Compound  Space group  Method  Remark  Longitudinal sound speed in the polycrystalline material [km s⁻¹]  Polycrystalline transverse sound velocity [km s⁻¹]  Debye temperature from elastic wave velocities [K]
Cu3Au-type HfIr3  -  SevenNet-0 (machine-learned potential)  -  4.228  1.746  235.3
monoclinic Ca2MgCo2  C2/m  r²SCAN  doubtful: it relaxed to a cell whose proportions differ from the given one's by over 8%  4.914  2.818  333.7
orthorhombic GaAl3Sb2As2  Amm2  GGA-PBEsol  -  4.929  2.787  312.3
AlIn2Si3C3N3  P31m  MACE-MPA-0+D3(BJ) (machine-learned potential)  -  7.905  4.416  644.3
La4AlGa3  C2/m  GGA-PBEsol  -  4.032  2.324  264.6
triclinic MgBeGe2P3Sb  P1  GGA-PBEsol  -  5.530  3.091  369.5
tetragonal Li4MgZnCd2As4  I-42m  GGA-PBEsol  -  4.674  2.783  342.6
trigonal In3AlGa2Sb6  P31m  LDA  -  3.889  2.160  228.4